First-principles data

According to r2SCAN + transition-state theory, interstitial H in amorphous InGaZnO4 (168-atom sample no. 2) (remark: a learned potential made the glass; the activation energy is too high, to judge by measurements) has a log10 of the defect diffusion coefficient in cm²/s for charge state +1 at 100 °C of -17.2, a log10 of the defect diffusion coefficient in cm²/s for charge state +1 at 200 °C of -13.9, a log10 of the defect diffusion coefficient in cm²/s for charge state +1 at 300 °C of -11.8 and a log10 of the defect diffusion coefficient in cm²/s for charge state +1 at 400 °C of -10.4.

According to rev-vdW-DF2, the band of the rock of NH2 bonded to Hf and Si (2 modes per cell) at the reacting site after the step N-H* + Hf(NEtMe)4 → N-Hf(NEtMe)3* + HNEtMe on (101) facet of SiO<sub>2</sub> (α-cristobalite) terminated by NH<sub>2</sub> at an areal density of 4.9 nm⁻² (simulation cell of 1.6 nm²) (remark: such values missed their lab check in r2SCAN+rVV10; one of several forms of this termination; the product may have lower forms; less sure, as it couples to atoms that were held) has an intensity-weighted band center in the harmonic approximation of 506 1/cm.

At the rev-vdW-DF2 level, TiCl4 adsorbed on bare RuAl(110) (coverage 1.00 per nm², reacted: split into TiCl3 (on Al and Ru) and Cl (on Al and Ru), 1 Ti-Cl bond opened) (remark: the same calculation in r2SCAN+rVV10 missed its lab check; other products may be lower) shows an adsorption energy of the reacted state relative to the gas-phase molecule (negative if exothermic) of -2.79 eV.

According to transition-state theory on rev-vdW-DF2//r2SCAN+rVV10, MoOF4 adsorbed on O-covered TiN(111) (1 ML O in the sites the next N layer would occupy), 1/3 of the O carrying H (supercell area of 0.93 nm²) (remark: not checked against measurements; crowded by its periodic images; the adsorbed molecule is an ion) has an activation energy for molecular desorption from the Arrhenius equation at 250 °C of 1.32 eV, a lg(k<sub>des</sub>/s⁻¹), molecular desorption, T = 150 °C of 1.4, a lg(k<sub>des</sub>/s⁻¹), molecular desorption, T = 250 °C of 4.4, a lg(k<sub>des</sub>/s⁻¹), molecular desorption, T = 350 °C of 6.5 and a lg(k<sub>des</sub>/s⁻¹), molecular desorption, T = 450 °C of 7.9.